Q: What does r²SCAN give for Nb4N5 (3 1 0) in I4/m, No. 87?
A: The surface energy is 1.40 J/m².

Task: estimate the r²SCAN result for Fe8Ga (11-20) in P-3m1, No. 164.
Answer: surface energy 2.31 J/m²

Q: What does r2SCAN+rVV10 give for Sr3BSbN2 (1 1 1) in Pnma, No. 62 (remark: may be polar)?
A: The surface energy is 0.77 J/m².

Q: What does r²SCAN give for Ta4Fe2Al (10-10) in P6/mmm, No. 191?
A: The surface energy is 2.72 J/m².

Task: estimate the r²SCAN result for ordered Mg0.75Zn0.25O (3 1 0) in Pm-3m, No. 221.
Answer: surface energy 1.48 J/m²

Q: What does r²SCAN give for Mg2ZnBeTe4 (0 0 1) in I-4, No. 82?
A: The surface energy is 0.51 J/m².

Q: What does r2SCAN+rVV10 give for LiB4N4 (2 0 1) in C2/m, No. 12?
A: The surface energy is 0.40 J/m².

Q: What does r²SCAN give for Sc5Hf2Ta3Os10 (1 0 0) in Immm, No. 71?
A: The surface energy is 2.85 J/m².

Q: What does r²SCAN give for Cu5GaSi2Se8 (1 -1 0) in P1, No. 1?
A: The surface energy is 0.31 J/m².

Task: estimate the r²SCAN result for Cd21NiSe22 (1 1 0) in P-1, No. 2 (without spin polarization) (remark: perhaps lowered by a distortion).
Answer: surface energy 0.45 J/m²

Q: What does r2SCAN+rVV10 give for Sr4Mg2WTeO12 (-1 1 1) in P-1, No. 2?
A: The surface energy is 1.57 J/m².

Q: What does r2SCAN+rVV10 give for Sr16Ge3As2Te7 (1 0 -1) in P1, No. 1?
A: The surface energy is 0.68 J/m².

Task: estimate the r²SCAN result for Sr2La4Ni7Ru5 (1 1 -1) in C2/m, No. 12 (without spin polarization).
Answer: surface energy 1.09 J/m²

Q: What does r²SCAN give for LiScO2 (10-14) in R-3m, No. 166?
A: The surface energy is 0.96 J/m².

Task: estimate the r²SCAN result for Al4Mo2O9 (11-23) in P-3c1, No. 165.
Answer: surface energy 1.97 J/m²

Q: What does r²SCAN give for Y3Pd2 (3 1 0) in P4/mbm, No. 127?
A: The surface energy is 1.10 J/m².

Task: estimate the r²SCAN result for LiZnAlS3 (2 0 1) in P2_1, No. 4.
Answer: surface energy 0.46 J/m²

Q: What does r²SCAN give for YNi (0 1 0) in Cmcm, No. 63 (without spin polarization)?
A: The surface energy is 0.94 J/m².

Q: What does r2SCAN+rVV10 give for Cu2ZnSnTeSe3 (1 0 0) in Cm, No. 8?
A: The surface energy is 0.52 J/m².

Task: estimate the r2SCAN+rVV10 result for BaCuGe (1 1 0) in P2_13, No. 198.
Answer: surface energy 0.85 J/m²

Task: estimate the r2SCAN+rVV10 result for Li3Sb(OH)6Cl2 (11-20) in P6_3mc, No. 186.
Answer: surface energy 0.37 J/m²

Task: estimate the r2SCAN+rVV10 result for NaAgSc2O4 (01-11) in P-3m1, No. 164.
Answer: surface energy 1.24 J/m²

Q: What does r²SCAN give for the (131) surface of Tl2WO6 in Aea2?
A: The surface energy is 0.54 J/m².

Task: estimate the r²SCAN result for WRu2Ir (0 1 0) in Pmm2, No. 25.
Answer: surface energy 2.86 J/m²